Calculated properties

vacant N site near the boundary between Al₂O₃ and GaN(0001), 6.2 Å into the GaN from interface 2, the N face, (000-1), of GaN against Al2O3, at a site bonded to 4 Ga / hybrid DFT (HSE06) (remark: one site in one model; a metastable level; this method missed its lab check) / +2/+1 trap level above the valence band edge of amorphous Al₂O₃: 1.85 eV / Ec − E(+2/+1), amorphous Al₂O₃: 3.59 eV
amorphous Si3N4 with 4.3 NH2 and 4.3 NH per nm², C atom (bonded to 3 H and C; one of 2 alike) of intact adsorbed AlMe2(OiPr), coverage 0.86 per nm² / HSE06 ΔSCF on r2SCAN+rVV10 geometries (remark: not checked against measurements; one small patch, and a learned potential made the glass; the surface is metastable, as it has a lower form) / ΔEB(C 1s) vs. C bonded to 3 H and C in AlMe2(OiPr)(g): -1.85 eV
amorphous InGaZnO₄ quenched at 270 K/ps, In atom (neighbours O at 2.09, 2.15, 2.18, 2.36, 2.36 and 2.41 Å; nearest metal Zn at 2.93 Å; 5.06 Å from the defect) at an O vacancy holding one H (charge 0; as H on metal; the missing O was bonded to 1 In, 1 Ga and 2 Zn; nearest metals Ga at 1.8 Å, Zn at 2.1 Å, In at 2.4 Å, Zn at 2.6 Å and Ga at 2.6 Å) / DFT (r2SCAN) (remark: a learned potential made the glass; this form is never the stable one in HSE06) / s-orbital spin population in the atom's PAW sphere: 0.002 electrons / atomic p spin population (PAW sphere): 0.001 electrons / d-projected spin population within the atomic PAW sphere: 0.000 electrons
an isolated pair of neutral Sb and Xe atoms, lowest electronic state found / scalar-relativistic r2SCAN / relative energy E_rel of the second-lowest vs. the lowest electronic configuration found at 2.8 Å: 0.14 eV / relative energy E_rel of the second-lowest vs. the lowest electronic configuration found at 3 Å: 0.61 eV
NiHCl* dissociation to NiCl* + H* at the (111) surface of nickel / r2SCAN+rVV10//rev-vdW-DF2 (remark: this method puts whole depositions too far uphill) / ΔE_rxn (species adsorbed separately): 0.21 eV
the gas-phase dissociative ionization e⁻ + Si(NMe2)3(OEt) → Si(NMe2)2(OEt)⁺ + NMe2 + 2 e⁻ / PBE0-D3(BJ)//ωB97X-D3(BJ) (remark: not checked against measurements) / thermochemical reaction threshold ΔE(0 K): 9.36 eV
Hf₀.₅Zr₀.₅O₂ with molybdenum on 12.5% of its cation sites and charge-compensating vacancies on 6.25% of its cation sites, in the polar orthorhombic Pca2_1 phase, stress-free, one quasi-random Zr14Hf12Mo4O64 cell, lowest unconstrained path found for polarization reversal in 32 formula units / r2SCAN+rVV10 / saddle-point volume per cation site: 33.78 Å³ / calculated E_gap (at the transition state): 2.19 eV
bare Si(100), with buckled dimers (p(2×2)), Si atom (bonded to 2 H, and to 2 Si of the surface) of intact adsorbed SiH2, coverage 0.85 per nm² / r2SCAN ΔSCF on r2SCAN+rVV10 geometries (remark: its lab check passed, but had no case like this) / Si 2p3/2 BE (vs. E_vac of the adsorbate-free surface, one-point calibration to experiment): 104.78 eV / Si 2p3/2 CLS relative to the substrate component: 0.54 eV / ΔBE_initial(Si 2p3/2) vs. substrate peak: 0.11 eV / Si 2p3/2 core-level shift from the substrate line (final-state part only): 0.43 eV